Computed values

Formula & Case & Functional & Remark & Mean O-Ta ICOHP for added O bonded to 1 Ta [eV] & ICOBI-derived mean bond order of O–Ta bonds formed by added O having 1 Ta in the first coordination shell \\
\hline
initially bare cubic TaN(100), after replacing 1.3 N per nm² by O & 0.77 nm² cell & r²SCAN+rVV10 & a rebuilt layer, which a real surface needn't reach; from a provisional projection; r2SCAN+rVV10's magnetism here may be an artefact; the starting surface has a lower form & -12.51 & 1.98 \\